DFT results

Crystal; Symmetry; Theory; Mass per unit volume [g/cc]; ΔE vs. competing phases [meV atom⁻¹]; Cohesive energy per atom [eV per atom]; DOS(E_F) [per eV per atom]
HfAs₂ (hafnium diarsenide); Pnma; r2SCAN+rVV10; 9.76; -36; 5.15; 0.09